Computed values

At the revTPSS level, Be₄La₂YScO₁₀ in P1, #1 (remark: doubtful: it includes the strain energy of another functional's geometry) shows a mixing energy relative to Be₂LaYO₅ and Be₂LaScO₅ in the Cc structure of 7.428 meV atom⁻¹.